gaseous CrOF3, name: trifluorooxochromium
functional: ωB97M-V//ωB97X-D3(BJ)
Cr 3d component of the MO emptied upon vertical ionization: 60 %
F 2p component of the MO emptied upon vertical ionization: 28 %
O 2p component of the MO emptied upon vertical ionization: 6 %
portion of the vertically ionised orbital falling outside the shells occupied in the free atoms: 7 %
r_rms (ionized orbital, vertical ionization): 1.1 angstrom

gaseous CrF3, name: chromium trifluoride
functional: ωB97M-V//ωB97X-D3(BJ)
Cr 3d component of the MO emptied upon vertical ionization: 77 %
F 2p component of the MO emptied upon vertical ionization: 10 %
Cr 4s component of the MO emptied upon vertical ionization: 8 %
portion of the vertically ionised orbital falling outside the shells occupied in the free atoms: 4 %
r_rms (ionized orbital, vertical ionization): 1.0 angstrom

gaseous CrH2, name: chromium dihydride
functional: ωB97M-V//ωB97X-D3(BJ)
remark: spin-contaminated
Cr 3d component of the MO emptied upon vertical ionization: 57 %
Cr 4s component of the MO emptied upon vertical ionization: 28 %
H 1s component of the MO emptied upon vertical ionization: 12 %
r_rms (ionized orbital, vertical ionization): 1.3 angstrom

gaseous Cr(PF3)2, name: bis(trifluorophosphine)chromium
functional: ωB97M-V//ωB97X-D3(BJ)
Cr 3d component of the MO emptied upon vertical ionization: 35 %
P 3p component of the MO emptied upon vertical ionization: 30 %
Cr 4s component of the MO emptied upon vertical ionization: 13 %
F 2p component of the MO emptied upon vertical ionization: 10 %
portion of the vertically ionised orbital falling outside the shells occupied in the free atoms: 10 %
r_rms (ionized orbital, vertical ionization): 1.9 angstrom

gaseous CrO2F, name: fluorodioxochromium
functional: ωB97M-V//ωB97X-D3(BJ)
Cr 3d component of the MO emptied upon vertical ionization: 65 %
O 2p component of the MO emptied upon vertical ionization: 20 %
Cr 4s component of the MO emptied upon vertical ionization: 7 %
portion of the vertically ionised orbital falling outside the shells occupied in the free atoms: 4 %
r_rms (ionized orbital, vertical ionization): 1.1 angstrom